Computed values

Formula  Case  Functional  Remark  Onset of the O K-edge absorption (where the cross-section reaches 0.25 Mb) [eV]  Centroid of the O K-edge absorption (over 528 to 548 eV) [eV]  Peak energy of the O K-edge absorption (1st of 2 peaks) [eV]  Peak energy of the O K-edge absorption (2nd of 2 peaks) [eV]
InGaZnO4 (amorphous, quench rate = 270 K/ps)  O atom (neighbours Ga at 1.83 Å (which has 4 O), Zn at 1.93 Å (4 O), In at 2.10 Å (5 O)), pristine, quenched model 1, 1 eV broadening, energies calibrated against the measured ZnO peak  r2SCAN with half a core hole  such values missed their lab check; a learned potential made the glass  531.80  538.75  534.9  538.6